First-principles data

[r2SCAN+U] CrGeLiO4 (No. 10): maximum magnetic moment on an individual atom = 2.40 Bohr magnetons, spontaneous magnetization = 0.00 T, energetic preference for ferromagnetism over the lowest-lying alternative ordering = -52 meV per magnetic atom